First-principles data

Crystal & Space group & System & Functional & Remark & Substitutional energy [eV] \\
\hline
Ag$_2$SnSTe$_2$ & Cm, no. 8 & Bi on the Te site, substituted fraction x = 1/12 & r²SCAN & doubtful: it includes the strain energy of another functional's geometry & 1.25 \\
IrAl3 & P42/mnm & Pt substituting for Ir, 1 in 8 & PBEsol & - & 0.32 \\
Cu$_2$CdSiS$_3$Te & Cm, no. 8 & As on the S site (site 1 of 2), substituted fraction x = 1/12 & MACE-MPA-0 (machine-learned potential) & - & 1.15 \\
Hg$_3$Zn$_2$Se$_5$ & Cm, no. 8 & Li on the Hg site (site 2 of 3), substituted fraction x = 1/9 & HSE06 & doubtful: it includes the strain energy of another functional's geometry & -0.65 \\
SrYGa$_4$ & I$\bar{4}$m2, no. 119 & Ba on the Sr site, substituted fraction x = 1/5 & r²SCAN & - & 0.43 \\
MgTl$_2$SiSe$_4$ & I$\bar{4}$2m, no. 121 & P on the Se site, substituted fraction x = 1/16 & r²SCAN & - & 2.39 \\
Ca$_2$RhPt$_3$Si$_4$ & C222, no. 21 & Sc on the Ca site, substituted fraction x = 1/6 & HSE06 & - & -0.36 \\
ZrNbSnS6 & P3m1 & As substituting for S (site 5 of 6), 1 in 24 & rev-vdW-DF2 & - & 1.89 \\
Ta$_4$ZnGaC$_2$ & P$\bar{6}$m2, no. 187 & Ge on the Ga site, substituted fraction x = 1/4 & r2SCAN+rVV10 & doubtful & 0.30 \\
In2Ga2AsSb3 & Pm & P substituting for Sb (site 3 of 3), 1 in 12 & HSE06 & doubtful: it includes the strain energy of another functional's geometry & -0.26 \\
BeCdSe$_2$ & Pmn2$_1$, no. 31 & Mg on the Be site, substituted fraction x = 1/8 & PET-MAD-S 1.6+D3(BJ) (machine-learned potential) & - & -1.06 \\
ScZrF6 & Fm-3m & Hf substituting for Zr, 1 in 4 & PBEsol & - & -0.06 \\